DFT results

wurtzite AlN [P63mc], Ca on Al's site next to Ge on Al's site, charge +1, spin 1/2, about C1 symmetry, nucleus: Al with 4 N at 1.86 to 1.94 Å, 1.94 Å from the atom with the most spin / HSE06 (remark: the isotropic part lacks core polarization) / isotropic ²⁷Al hyperfine coupling a: -21.6 MHz / axial ²⁷Al hyperfine coupling b (A∥ = a + 2b): 0.96 MHz
alpha-Al2O3 [#167], defect pair of aluminum-site magnesium and aluminum-site silicon, charge +1, spin 1/2, about C1 symmetry, nucleus: Al with 6 O at 1.85 to 1.95 Å, 1.94 Å from the atom with the most spin / HSE06 (remark: the isotropic part lacks core polarization) / isotropic ²⁷Al hyperfine coupling a: -14.9 MHz / axial ²⁷Al hyperfine coupling b (A∥ = a + 2b): 0.96 MHz